{"formula": "transition state of the gas-phase oxidative addition Ru(acac)2(CO) + NH3 → RuH(acac)2(NH2)(CO)", "case": "singlet path; acac: acetylacetonate", "xc": "ωB97X-D3(BJ)", "N-H distance (breaking bond) [Å]": 1.50, "N-H Mayer bond order (breaking bond)": 0.38, "distance between the Ru and N atoms of the bond being made [Å]": 1.94, "forming-bond Ru-N Mayer BO": 0.86, "distance between the Ru and H atoms of the bond being made [Å]": 1.61, "forming-bond Ru-H Mayer BO": 0.58}
{"formula": "180° ferroelectric domain wall lying in the (10-10) plane of wurtzite GaP", "case": "zigzag inversion domain boundary of IDB* type, (0001) biaxial strain of +3%", "xc": "r²SCAN+rVV10", "⟨d(Ga)⟩ in the domain interior [Å]": 2.394, "mean Ga bond length at the domain wall [Å]": 2.392, "average Ga bond length at the saddle point of domain-wall motion [Å]": 2.377}
{"formula": "the reaction Ti(N(CH3)2)2Cl* → Ti(N(CH3)2)2* + Cl* on N/Ti-terminated TiN(100)", "xc": "r²SCAN+rVV10//rev-vdW-DF2", "remark": "the same calculation in rev-vdW-DF2 missed its lab check", "energy barrier for the surface reaction from the adsorbed initial state [eV]": 1.00}
{"formula": "N2H4(ad) → 2 NH2(ad) on Mo(110) (NH precoverage: 7.1 nm⁻²)", "case": "cell cross-section 1.12 nm^2", "xc": "harmonic transition-state theory on r²SCAN+rVV10//rev-vdW-DF2", "remark": "the same calculation in rev-vdW-DF2 missed its lab check on clean surfaces' barriers; the layer has a lower arrangement that the search missed; the search may have missed a lower arrangement of the layer; any barrier to entering the layer is left out", "base-10 logarithm of the reaction probability per incident gas molecule at 300 °C, if not blocked by the layer": 0.0}
{"formula": "fcc Rh Σ99 STGB (tilt axis [1-10], boundary plane (557))", "xc": "DFT-PBEsol", "remark": "not checked against measurements", "work of separation per unit area [J/m²]": 4.02}
{"formula": "4H-SiC", "sg": "P63mc", "case": "interstitial Ni, in its lowest form at each charge", "xc": "DFT (r2SCAN)", "remark": "not checked against measurements", "(1+/0) donor level above the valence band [eV]": 0.24, "∂(ε(+1/0) − E_VBM)/∂P [meV/GPa]": -4, "pressure coefficient of the (+1/0) transition level relative to the conduction band, as depth below the CBM [meV/GPa]": 6}
{"formula": "(2×2)-O/Ru(0001) (0.25 ML, hcp hollow)", "case": "surface Ru atom (bonded to 9 Ru, and to N of the adsorbate; 1.2 Å below the adsorbate-free surface's top heavy atom) beside the adsorbed product of the step N2H4 → NHNH2* + H* (N2H4 dissociates at a bond to H), adsorbed at a surface density of 0.99 × 10¹⁴ per cm²", "xc": "r²SCAN ΔSCF on r²SCAN+rVV10 geometries", "remark": "the product may have lower forms", "binding energy E_b of the ruthenium 3d5/2 level with respect to the Fermi energy after calibration to one experimental line [eV]": 279.66, "binding energy offset of the ruthenium 3d5/2 photoemission peak from the substrate's own peak [eV]": -0.33, "initial-state component of the Ru 3d5/2 binding energy shift with respect to the substrate line [eV]": -0.32, "Ru 3d5/2 final-state shift vs. the substrate line [eV]": -0.01}
{"formula": "5-layer stack of MoS2 in AbA BcB CbC AcA CbC stacking", "case": "stacking notation starts at the bottom, capitals mark anions", "xc": "r²SCAN+rVV10", "remark": "not checked against measurements", "energy of the valence band top at the Gamma point measured from the vacuum level above [eV]": -5.537, "fraction of the VBM probability density in layer 1 from the bottom [%]": 6, "fraction of the VBM probability density in layer 2 from the bottom [%]": 28, "fraction of the VBM probability density in layer 3 from the bottom [%]": 39, "fraction of the VBM probability density in layer 4 from the bottom [%]": 22, "fraction of the VBM probability density in layer 5 from the bottom [%]": 5}